First-principles data

## SrGe2 (11-20) (space group P-3m1), 8.2 Å film
LDA results
remark: doubtful: it includes the strain energy of another functional's geometry
surface energy per unit area: 0.90 J/m^2

## K2PtC2 (space group P-3m1), (11-20) surface, 10.2 Å film
LDA results
remark: doubtful: it includes the strain energy of another functional's geometry
surface energy per unit area: 0.41 J/m^2

## In4Au (110) (space group Ccce), 8.3 Å film
PET-OMat-S (machine-learned potential) results
surface energy per unit area: 0.43 J/m^2

## La3SiI5 (space group P-1), (100) surface, 7.8 Å film
r2SCAN results
surface energy per unit area: 0.26 J/m^2

## TiBrCl (100) (space group P4/nmm), 4.6 Å film
PET-OMat-S+D3(BJ) (machine-learned potential) results
surface energy per unit area: 0.31 J/m^2

## rutile-type PdF2 (001), 5.2 Å film
PBEsol results
surface energy per unit area: 0.59 J/m^2

## FeNi (10-10) (space group R-3m), 5.7 Å film
r2SCAN results
remark: doubtful: it includes the strain energy of another functional's geometry
surface energy per unit area: 2.37 J/m^2

## Ni2RuSi6 (001) (space group Immm), 11.7 Å film
PBE results
surface energy per unit area: 1.57 J/m^2

## InScLi2O4 (100) (space group I-4m2), 6.4 Å film
PBE results
remark: doubtful: it includes the strain energy of another functional's geometry
surface energy per unit area: 0.69 J/m^2

## NbAs2 (space group C2/m), (110) surface, 9.3 Å film
PET-OMAD-S+D3(BJ) (machine-learned potential) results
surface energy per unit area: 2.08 J/m^2

## CoCuSi2 (space group Pmn21), (100) surface, 12.0 Å film
MACE-MPA-0 (machine-learned potential) results
surface energy per unit area: 1.57 J/m^2

## AlGaNAs (11-20) (space group P3m1), 7.1 Å film
PET-OMat-S (machine-learned potential) results
surface energy per unit area: -0.03 J/m^2

## In (space group Im-3m), (110) surface, 10.5 Å film
PBEsol results
surface energy per unit area: 0.44 J/m^2
observed: In (I4/mmm): mean surface energy 0.6 J/m²

## ordered Ge0.5Si0.5O2 (001) (space group P21), 7.1 Å film
PBE results
surface energy per unit area: 1.45 J/m^2

## WMoN (space group Imma), (110) surface, 6.0 Å film
PBE results
surface energy per unit area: 2.63 J/m^2

## Lu2Si2O7 (space group C2/m), (110) surface, 5.3 Å film
PBEsol results
surface energy per unit area: 1.17 J/m^2

## CoAl6 (space group Immm), (001) surface, 9.8 Å film
LDA results
remark: doubtful: it includes the strain energy of another functional's geometry
surface energy per unit area: 1.08 J/m^2

## NiFe3P2 (100) (space group Pmn21), 3.5 Å film
PET-OMat-S (machine-learned potential) results
surface energy per unit area: 1.82 J/m^2

## Co2FeMn (010) (space group Immm), 6.1 Å film
PBE results
surface energy per unit area: 2.18 J/m^2

## ordered Zr0.5Ti0.5Si (100) (space group Pmn21), 7.5 Å film
optB88-vdW results
remark: doubtful: it includes the strain energy of another functional's geometry
surface energy per unit area: 1.94 J/m^2

## PdNiGe2 (space group Pmn21), (100) surface, 7.0 Å film
PBEsol results
surface energy per unit area: 1.50 J/m^2

## ordered In0.5Al0.5N (010) (space group Pmc21), 17.3 Å film
MACE-MPA-0 (machine-learned potential) results
surface energy per unit area: 1.45 J/m^2

## IrTiO4 (100) (space group I-4m2), 7.7 Å film
vdW-DF2 results
surface energy per unit area: 0.74 J/m^2

## Ni (111), 16.2 Å film
MACE-MPA-0 (machine-learned potential) results
surface energy per unit area: 2.61 J/m^2
observed: Ni (Fm-3m): mean surface energy 2.28 J/m²

## BiSb (space group P21/m), (010) surface, 13.4 Å film
PBE results
surface energy per unit area: 0.36 J/m^2

## ordered In0.5Ga0.5P (11-20) (space group P3m1), 4.0 Å film
LAK results
remark: doubtful: it includes the strain energy of another functional's geometry
surface energy per unit area: 0.55 J/m^2

## TiSnO4 (110) (space group I41md), 7.1 Å film
PBE results
surface energy per unit area: 0.81 J/m^2

## SnO2 (0001) (space group P3121), 10.4 Å film
r2SCAN results
remark: doubtful: it includes the strain energy of another functional's geometry
surface energy per unit area: 0.71 J/m^2

## AlN (10-10), 10.8 Å film
r2SCAN results
remark: doubtful: it includes the strain energy of another functional's geometry
surface energy per unit area: 2.38 J/m^2

## SnTiS4 (110) (space group Imma), 7.5 Å film
PBE results
remark: doubtful: it includes the strain energy of another functional's geometry
surface energy per unit area: 0.24 J/m^2

## PtNiSi2 (space group Pmn21), (100) surface, 7.0 Å film
PBE results
surface energy per unit area: 1.57 J/m^2

## ordered Cs0.25K0.75Cl (11-20) (space group R-3m), 4.6 Å film
PBE results
surface energy per unit area: 0.19 J/m^2